DFT results

At the r2SCAN+rVV10 level, an MFM capacitor at V = 0 (film: Pca21 Hf₀.₅Zr₀.₅O₂ (111), both electrodes: Ru (0001)) (6 cation planes thick, ordered alloy, hcp Ru strained to fit the film, abrupt single-domain model, polarization counted from cubic fluorite, with Ta in place of the metal of the electrode's first plane at its top interface, polarized toward the top interface, planes counted from the interface that the polarization points away from) (remark: not checked against measurements; the film became distorted at an interface) shows a mean cation Bader charge in cation plane 1 of 2.56 e, a mean cation Bader charge in cation plane 2 of 2.67 e, a mean cation Bader charge in cation plane 3 of 2.67 e, a mean cation Bader charge in cation plane 4 of 2.67 e, a mean cation Bader charge in cation plane 5 of 2.67 e and a mean cation Bader charge in cation plane 6 of 2.35 e. According to r2SCAN+rVV10, wurtzite AlN(0001) sandwiched between short-circuited Ru(0001) electrodes (8 cation planes thick, hcp Ru strained to fit the film, abrupt single-domain model, with 1/3 N removed for each outermost cation at its top interface, polarized toward the top interface, planes counted from the interface that the polarization points away from) (remark: not checked against measurements) has a mean cation Bader charge in cation plane 1 of 2.39 e, a mean cation Bader charge in cation plane 2 of 2.40 e, a mean cation Bader charge in cation plane 3 of 2.40 e, a mean cation Bader charge in cation plane 4 of 2.40 e, a mean cation Bader charge in cation plane 5 of 2.40 e and a mean cation Bader charge in cation plane 6 of 2.40 e.